Within transition-state theory on optB88-vdW//r2SCAN+rVV10, the reaction Hf(NMe2)4 → C8H23HfN4* + H* (by C-H scission; Hf(NMe2)4 = tetrakis(dimethylamido)hafnium) at a full inhibitor layer of acetic acid (bound by AcOH → C2H3O2* + ½ H2; 7.6 per nm²) on clean (0001) facet of Ru (cell footprint 1.57 nm², gas pressure set to 10 Pa) (remark: not checked against measurements; a higher saddle may lie on the way; a product has no bond to the surface, and might desorb; assumes that the H is carried off; the inhibitors move aside, over an unknown barrier; with estimated vibrations) is found to have a log10 of the net rate per site in s⁻¹ at 150 °C, ignoring competing reactions of -31.4, a log10 of the net rate per site in s⁻¹ at 250 °C, ignoring competing reactions of -26.7 and a log10 of the net rate per site in s⁻¹ at 350 °C, ignoring competing reactions of -23.5. $\mathrm{Hg_{Si}}$ in zinc-blende SiGe (ordered alloy, total magnetic moment 2 μB for q = 0 and 1 μB for q = -1) was studied in r²SCAN (remark: the spin is unsure; this method missed its lab check), where its (0/-) acceptor level above the valence band equals 0.26 eV and its (0/-) acceptor level below the conduction band equals 0.51 eV. Ti(OiPr)4 adsorbed on bare AlN(10-10) (undissociated, 0.59 molecules/nm²) was studied in r2SCAN+rVV10, where its net Bader charge of the adsorbate equals -0.48 e and its change in vacuum level on adsorption equals -0.77 eV. Within DD-r2SCAN, $\mathrm{Au_{Hf}}$ in baddeleyite-type HfO$_{2}$ (total spin moment of 1 μB in the -4 charge state and 0 μB in the -5 charge state) (remark: it has rearranged away from the named sites; one charge is never the lowest (negative U); an unsure charge correction; the host also self-traps holes; such values missed their lab check) is found to have an E$_{em}$^vert (h⁺ capture, initial q = -5) of 3.49 eV and a vertical valence-band-to-defect transition energy, initial charge -4 of 6.18 eV. The $\mathrm{C_{O}}$–$\mathrm{V_{O}}$ complex in monoclinic ZrO$_{2}$ (charge -1, spin 1/2, on the O site with 4 Zr at a mean 2.21 Å and the O site with 3 Zr at a mean 2.09 Å, about C1 symmetry, nucleus: Zr with 7 O at 2.06 to 2.28 Å, 3.39 Å from the atom with the most spin) was studied in PBEsol on HSE06 geometries, where its net spin within the atom's Voronoi cell equals 0.008 electrons. A surface Ti atom (bonded to 5 O, and to N of the adsorbate; 0.5 Å below the adsorbate-free surface's top heavy atom) beside the adsorbed product of the step Hf(NMe2)4 → Hf(NMe2)3* + NMe2* on clean anatase TiO$_{2}$(101) (coverage = 0.86/nm2) was studied in r2SCAN ΔSCF on r2SCAN+rVV10 geometries (remark: its lab check passed, but had no case like this; the product may have lower forms; less sure for a transition metal in a compound), where its initial-state term of ΔE$_{B}$(Ti 2p3/2) relative to the substrate line equals -0.62 eV. Bis(ethylcyclopentadienyl)ruthenium adsorbed on a full inhibitor layer of hexafluoroacetylacetone (enol) (bound by Hhfac + NH2* → C5HO2F6* + NH3; 1.7 per nm²), less one molecule per cell, on a-Si$_{3}$N$_{4}$ surface bearing 4.3 NH$_{2}$ groups and 4.3 NH groups per nm² (supercell area of 1.16 nm²) was studied in optB88-vdW//r2SCAN+rVV10 (remark: not checked against measurements; one patch of a glass that a learned potential made; the slab has a lower form), where its E$_{ads}$ of the molecule (negative = bound) equals -1.49 eV. Within HSE, $\mathrm{B_{Al}}$ in ScAl$_{7}$N$_{8}$ (Cm) (ordered compound, not a random alloy, Wyckoff site 4b, 4 × N at d$_{avg}$ = 1.89 Å) (remark: a charge may not be stable; the host's gap may be too narrow) is found to have a (0/-) acceptor level above the valence band of 5.34 eV and a (0/-) acceptor level below the conduction band of 0.03 eV. Within r²SCAN, the ISF lying in the (111) plane of Ge (Fd$\bar{3}$m) (n = 10×10²⁰ cm⁻³) (remark: not checked against measurements) is found to have a fault energy per unit area of 61.2 mJ/m². As on Al's site in α-Al2O3 (R-3c) (neutral) was studied in HSE, where its minimum principal value of the onsite force-constant tensor Φ$_{ii}$ of the arsenic atom equals 16.8 eV/Å², its on-site force constant of As along the intermediate principal axis equals 18.8 eV/Å² and its As self-force constant along the stiffest principal axis equals 18.8 eV/Å². The reaction O-H* + Ru(PhEt)(Et-chd) → O-Ru(PhEt)(Et-chd·H)* (Ru(PhEt)(Et-chd) = (1-ethyl-1,4-cyclohexadiene)(ethylbenzene)ruthenium) on model native oxide of Cu: Cu$_{2}$O(100), bridging OH coverage 5.6 per nm² (cell footprint 1.43 nm², gas pressure set to 10 Pa) was studied in transition-state theory on optB88-vdW//r2SCAN+rVV10 (remark: r2SCAN+rVV10 missed its lab check on sticking probabilities; a lower path may exist), where its base-10 logarithm of the reverse rate coefficient in s⁻¹ at 250 °C equals 5.9. an isolated system of one neutral chlorine atom and one neutral cesium atom (collision: head-on, energy: CM frame, electronic state: lowest found) was studied in scalar-relativistic CCSD(T) (remark: not checked against measurements), where its distance of closest approach at 1000 eV equals 0.595 Å and its distance of closest approach at 3000 eV equals 0.401 Å. a short-circuited thin-film capacitor of (001)-oriented P4mm PbZr$_{0.5}$Ti$_{0.5}$O$_{3}$ contacted by the VO$_{2}$ planes of two SrVO$_{3}$(001) electrodes (17 cation planes thick, ending in PbO, ordered alloy, cubic perovskite SrVO3 strained to fit the film, abrupt single-domain model) was studied in HSE06 band edges on the r2SCAN+rVV10 line-up (remark: this method missed its lab check; sensitive to spin; a band edge is near the Fermi level in r2SCAN+rVV10, so carriers may spill into the film), where its n-type SBH (polarization away from the interface) equals 1.57 eV, its Schottky barrier for electrons Φ$_{Bn}$ (P toward the contact) equals 0.33 eV, its φ$_{Bp}$ at the interface where P points from the electrode into the film equals 1.97 eV and its hole Schottky barrier height with polarization pointing toward the interface equals 3.22 eV. the reaction AlH3Cl* + CoCl* → AlH2Cl* + CoHCl* on Al/Co-terminated CoAl(110) was studied in rev-vdW-DF2 (remark: this method missed its lab check; the program warned about an electronic state), where its activation barrier from reactants adsorbed at infinite separation equals 1.43 eV. Within rev-vdW-DF2//r2SCAN+rVV10, the reaction Al(hfac)2* + F* → AlF(hfac)2(g) at the added Al atom (originally bonded to 5 F) on alpha-AlF$_{3}$ (01$\bar{1}$2) slab with one surplus AlF$_{3}$ formula unit on the surface (cell area 1.92 nm²) (remark: not checked against measurements; crowded by its periodic images) is found to have a desorption energy of the volatile etch product of 3.01 eV. The removal of one surface atom as GaF(g) on initially clean GaAs(110) with 2.2 adsorbed HF molecules per nm² (cell area 1.35 nm²) was studied in r2SCAN+rVV10 (remark: not checked against measurements; an upper bound), where its lowest-energy removal cost among the sites examined, any ligands taken off the surface equals 2.85 eV. Within HSE06 ΔSCF on r2SCAN geometries, an In atom (neighbours O at 2.12, 2.13, 2.16, 2.35 and 2.48 Å; H at 1.88 Å; nearest metal Ga at 3.08 Å; 1.88 Å from the defect) at interstitial H (charge -1; as H on metal; nearest metals In at 1.9 Å, Ga at 2.0 Å, Zn at 2.6 Å, Ga at 3.1 Å and Zn at 3.4 Å) in am-InGaZnO$_{4}$ (remark: not checked against measurements; a learned potential made the glass; usually not the lowest form at this charge; without the cell's charged background, about 0.2 eV higher per unit of positive charge) is found to have an In 3d XPS binding energy shift vs. the mean over In atoms in the defect-free film of -0.04 eV. Within r2SCAN on r2SCAN+rVV10 geometries, N_O at the 180° domain wall on (100) in polar orthorhombic Hf$_{0.5}$Zr$_{0.5}$O$_{2}$ (space group Pca2_1) (tetragonal pattern preserved, polar layers aligned, layered cation ordering along c, charge state -1, defect at (0.25, 0.75, 0.25) in the nonpolar parent cell, 3-fold coordinated O site, one defect per 51 Å² of wall area) (remark: not checked against measurements; the fixed cell favours places midway through a step; uncorrected for its images' field, which can attract the wall) is found to have a defect binding energy at the domain wall, where positive values favor binding of -0.056 eV. Within ωB97M-V//ωB97X-D3(BJ), the gas-phase ion-pair formation e⁻ + THF → C4H7O⁺ (SMILES [CH]1CCCO1) + H⁻ + e⁻ (parent molecule: tetrahydrofuran) (remark: not checked against measurements) is found to have a reaction threshold energy from thermochemistry at 0 K of 9.28 eV. The band of the wag of SiH2 bonded to C and Ge (mixed with the rock of CH3 bonded to Si; one mode per cell) at the reacting site after the step SiH3CH3(g) → SiH2CH3* + H* (at the two atoms of one dimer (bare Si and bare Ge)) on clean, 2×1-reconstructed (001) face of silicon (simulation cell of 2.4 nm²) was studied in GGA-PBEsol (remark: the product may have lower forms), where its wave number (harmonic) equals 636 cm^-1. Within r2SCAN+rVV10, Ge-doped tetragonal HfO$_{2}$ (P42/nmc) with 25% of the cation sites substituted (cell and ions relaxed to zero stress, single Hf$_{24}$Ge$_{8}$O$_{64}$ SQS cell) (remark: this method missed its lab check; the tetragonal cell is distorted, and is tetragonal only on average; the cell is held, and may deform if free) is found to have a ⟨ε^S⟩, static relative permittivity of 27.8, a minimum principal static dielectric constant (clamped, constant strain) of 16.7, an intermediate principal clamped static permittivity ε^S of 28.6 and a largest principal static dielectric constant at fixed strain of 38.1. an isolated system of one neutral chromium atom and one neutral iodine atom (spin treatment: unrestricted, state: lowest found) was studied in scalar-relativistic r2SCAN, where its ⟨S²⟩(R = 1.3 Å) equals 8.77, its ⟨S²⟩(R = 1.4 Å) equals 8.79, its ⟨S²⟩(R = 1.5 Å) equals 8.80, its ⟨S²⟩(R = 1.6 Å) equals 8.79, its ⟨S²⟩(R = 1.8 Å) equals 8.79 and its ⟨S²⟩(R = 2 Å) equals 8.79. Within RPBE, $\mathrm{V_{W}}$ in W (Im$\bar{3}$m) (ground-state configuration along the migration path) (remark: the same calculation in PBEsol missed its lab check) is found to have a relaxation volume of -5.4 Å^3. Within transition-state theory on HSE06-D3(BJ)//r2SCAN+rVV10, the reaction O-H* + MoO2Br2 → O-MoO2Br* + HBr on amorphous Ta$_{2}$O$_{5}$ with 4.7×10¹⁴ OH/cm² (cell footprint 1.27 nm², gas pressure set to 10 Pa) (remark: r2SCAN+rVV10 missed its lab check on sticking probabilities; a lower path may exist; one patch of a glass that a learned potential made; the product isn't quite the equation's; the slab has a lower form; with estimated vibrations) is found to have a base-10 logarithm of the reverse rate coefficient in s⁻¹ at 250 °C of 10.7.